Computed values

Compound  Space group  Theory  Result
monoclinic ordered YAgSe1.5S0.5  Cm  HSE06  volumetric mass density 5.380 g cm⁻³; mean distance to the closest neighbouring atom 2.650 Å; lattice constant a 15.28 Å; b-axis lattice constant 4.167 Å; unit cell dimension c 7.140 Å; ∠(a, c) of the conventional cell 115.9 degrees
cubic V2Ti  Fd-3m  r2SCAN  volumetric mass density 5.595 g cm⁻³; mean distance to the closest neighbouring atom 2.649 Å; lattice constant a 7.085 Å; mean Ti-site bond distance (CN = 16) 2.970 Å
rhombohedral Al4In4NAs7  R3m  r2SCAN  volumetric mass density 4.814 g cm⁻³; mean distance to the closest neighbouring atom 2.409 Å; lattice constant a 4.072 Å; unit cell dimension c 79.69 Å; mean N-site bond distance (CN = 4) 2.275 Å
orthorhombic Mo2Hf2CN2  Imm2  r2SCAN  volumetric mass density 11.40 g cm⁻³; mean distance to the closest neighbouring atom 2.154 Å; lattice constant a 4.372 Å; b-axis lattice constant 4.458 Å; unit cell dimension c 8.802 Å; average first-shell bond length around the Mo site 2.194 Å
hexagonal GaRh3  P63/mmc  r2SCAN  volumetric mass density 11.41 g cm⁻³; mean distance to the closest neighbouring atom 2.677 Å; lattice constant a 5.405 Å; unit cell dimension c 4.355 Å; mean Ga-site bond distance (CN = 12) 2.690 Å
tetragonal Ga2MnO4  I-4  HSE06  volumetric mass density 4.485 g cm⁻³; mean distance to the closest neighbouring atom 1.875 Å; lattice constant a 4.746 Å; unit cell dimension c 8.493 Å; average distance between O and its 3 nearest neighbours 1.921 Å
Hf4Al  I4/m  r2SCAN  volumetric mass density 11.78 g cm⁻³; mean distance to the closest neighbouring atom 3.013 Å; lattice constant a 6.979 Å; unit cell dimension c 4.289 Å; mean Hf-site bond distance (CN = 12) 3.094 Å
monoclinic Ni2VCa2  C2/m  PBEsol  volumetric mass density 4.361 g cm⁻³; mean distance to the closest neighbouring atom 2.621 Å; lattice constant a 6.538 Å; b-axis lattice constant 9.224 Å; unit cell dimension c 3.922 Å; ∠(a, c) of the conventional cell 126.9 degrees